DFT results

Q: What does GGA-PBEsol give for In7N2PAs4 [Imm2] (at 4.5 GPa)?
A: The V/N is 22.3 Å³/atom.

Q: What does SCAN give for Pb3SnTe4 [Cmmm]?
A: The V/N is 33.7 Å³/atom.

Q: What does rev-vdW-DF2 give for NbSn2S5Se [P3m1] (-1.5% uniaxial strain along [11-20])?
A: The V/N is 21.9 Å³/atom.

Q: What does GGA-PBEsol give for LiZn2GaO4 [I-42m]?
A: The conduction-band effective mass is 0.27 m_e.

Q: What does GGA-PBEsol give for VTe [Cmcm] (+1% biaxial strain in the (001) plane)?
A: The net magnetic moment μ is 0.00 μ_B/atom.

Q: What does HISS give for ScBiFe2O6 [R3] (spins ferromagnetic)?
A: The calculated E_gap is 3.25 eV.

Q: What does HSEsol give for InB3N2P2 [Pmm2] (+3% biaxial strain in the (010) plane)?
A: The calculated minimum vertical band gap is 0.783 eV and the median energy of optical transitions is 2.685 eV.

Q: What does SCAN+rVV10 give for MnCO3 [P2/c] (spins parallel)?
A: The maximum spin magnetic moment on a single atom is 4.562 Bohr magnetons.
When MnCO3 (calcite, R-3c) is measured, the ordered moment is 5 μB (for Mn).

Task: estimate the GGA-PBEsol result for Ti2Pt2InSb [I-42d].
Answer: heat of formation -0.77 eV atom⁻¹

Q: What does HSE give for tetragonal YNbO4 [I41/a] (+2% biaxial strain in the (001) plane)?
A: The E_onset (α = 10 μm⁻¹) is 5.701 eV, the 589 nm reflectivity is 12.62 %, the refractive index at 589 nm is 2.102, the extinction coefficient at 589 nm is 0.000, the refractive index at 193 nm is 2.821 and the extinction coefficient at 193 nm is 0.872.

Q: What does PBEsol+DMFT give for CoNiCu [P3m1]?
A: The largest lasting magnetic moment of any d shell in the paramagnetic regime is 0.923 Bohr magnetons, the max. instantaneous d moment is 1.631 Bohr magnetons and the effective mass enhancement is 2.321.

Task: estimate the r²SCAN result for Cs4Te3Se [Pm].
Answer: heat of formation -1.09 eV atom⁻¹

Q: What does r²SCAN give for Ag3CuRu2 [Amm2] (-0.75% biaxial strain in the (001) plane)?
A: The density of electronic states g(E) within roughly 0.2 eV on either side of the Fermi level is 0.669 states/eV per atom, the spin polarization ratio near the Fermi energy is -49.62 %, the maximum spin magnetic moment on a single atom is 1.861 Bohr magnetons, the E_strained − E_unstrained is 1.353 meV per atom and the mean in-plane stress σ∥ (positive = tensile) is -1.777 GPa.

Task: estimate the r²SCAN result for PtZn7Ag [Fmm2].
Answer: density of electronic states g(E) within roughly 0.2 eV on either side of the Fermi level 0.235 states/eV per atom, VRH shear modulus G 32.50 GPa, aggregate Young's modulus Y (VRH) 89.12 GPa, Voigt-Reuss-Hill Poisson ratio ν_VRH 0.371, isotropic aggregate VP 4.030 km/s and transverse acoustic velocity vT in polycrystalline form 1.825 km/s

Q: What does r2SCAN+SOC give for NbVBr6 [P-31m]?
A: The maximum spin magnetic moment on a single atom is 2.419 Bohr magnetons and the maximum on-site orbital magnetic moment (absolute value) is 0.012 Bohr magnetons.

Task: estimate the vdW-DF3-opt2 result for Hg2CdSeTe2 [P3m1].
Answer: calculated E_gap 0.00 eV